| Crystal | Space group | Method | Remark | Result |
|---|---|---|---|---|
| P-1 Ca2V2O7(100) on I4_1/a HfGeO4(001) | - | r²SCAN+rVV10 | - | work of separation 1.23 J/m²; shortest distance across 1.97 Å; interface dipole -0.912 eV |
| InSb0.8125P0.1875/Zn0.0625Cd0.5625Mg0.375Te heterojunction grown on MgTe(110) | - | HSE06 + SOC | a layer has next to no gap | hole barrier from the first layer into the second 0.869 eV; theoretical first layer's gap 0.0267 eV; theoretical second layer's gap 1.87 eV |
| a-TbO0.91N0.39/4H-SiC interface | - | r²SCAN | a learned potential made the glass | insulator density 7.85 g/cm³; insulator's optical permittivity 4.73 |
| MnFe2Co3 | P4/mmm | r²SCAN | - | net moment 2.33 μB per atom |